First-principles data

1. (1 0 0) Co₂ZrGe₂ surface [I4/mmm], t_film = 3.8 Å: HSE06 (remark: doubtful: it includes the strain energy of another functional's geometry) surface energy γ 2.07 J m-2
2. (112̄0) MgBiO₃ surface [R3̄], t_film = 8.4 Å: LDA ionization potential 6.35 eV
3. SrInAlTe₄, (100)-oriented slab, thickness t ≈ 12 Å (ordered-cell indices), S substitution at the outermost Te sites: HSE06 calculated band gap 1.97 eV
4. (1 0 0) Ti₄N₃ surface [I4/mmm], t_film = 6.3 Å: HISS electronic density of states near the Fermi level (within about 0.2 eV) 0.320 states/eV per atom